| Compound | Symmetry | Functional | Result |
|---|---|---|---|
| orthorhombic Sc$_2$AlSi$_3$ | Amm2, orthorhombic | PBEsol | calculated band gap 0.00 eV |
| rhombohedral Th$_2$GeAs | R$\bar{3}$m, rhombohedral | r2SCAN | phonon-limited resistivity at 300 K along the best direction in r2SCAN 18.83 μΩ cm; ratio of the highest to the lowest resistivity by direction in r2SCAN 1.1; phonon-limited resistivity at 77 K by Ziman's formula in r2SCAN 3.49 μΩ cm; rise of the phonon-limited resistivity with temperature at 300 K in r2SCAN 0.35 % per K; Drude lifetime of the electrons at 300 K 14.4 fs; plasma energy in r2SCAN 4.11 eV |